When H2ZrWO6 (space group #148) is calculated with PBEsol, the CBM effective mass is 0.59 m_e.
When the Au-In compound AuIn4 (space group #12) is calculated with PET-OMat-S (machine-learned potential) (remark: without LO-TO splitting), the top zone-centre optical mode is 131 cm⁻¹.
When Li2CaGeO4 (space group I-42m) (-1.5% biaxial strain in the (001) plane, other dimensions held) is calculated with HSE06@PBE, the theoretical energy band gap is 6.32 eV.
When RuWO5 (space group Amm2) is calculated with PBE, the electronic density of states near the Fermi level (within about 0.2 eV) is 0.248 states/eV per atom.